Calculated properties

gallium zinc oxide (amorphous, 1 Ga per 5 Zn), Zn atom (neighbours O at 1.96, 1.97 and 2.15 Å; H at 1.65 Å; nearest metal Zn at 2.80 Å; 1.65 Å from the defect) at an O vacancy holding one H (charge -1; as H on metal; the missing O was bonded to 4 Zn; nearest metals Zn at 1.6 Å, Zn at 1.8 Å, Zn at 2.1 Å, Zn at 2.3 Å and Zn at 3.1 Å) by LAK ΔSCF on r²SCAN geometries (remark: not checked against measurements; a learned potential made the glass; it may ionize in a larger cell; metals trap two of the electrons, and in HSE06 such forms are almost never as stable as charge +1; without the cell's charged background, about 0.2 eV higher per unit of positive charge) → core-level Zn 2p binding-energy shift (relative to its element's mean in the defect-free film) 0.30 eV
amorphous In-Zn oxide (In:Zn = 1:5), Zn atom (with a share of the trapped electrons; neighbours O at 1.98 and 1.99 Å; nearest metal Zn at 2.36 Å; 1.65 Å from the defect) at an O vacancy (charge 0; the missing O was bonded to 1 In and 3 Zn; nearest metals Zn at 1.6 Å, Zn at 2.1 Å, Zn at 2.3 Å, In at 2.6 Å and Zn at 3.3 Å) by HSE06 ΔSCF on r²SCAN geometries (remark: not checked against measurements; a learned potential made the glass) → core-level Zn 2p binding-energy shift (relative to its element's mean in the defect-free film) 0.54 eV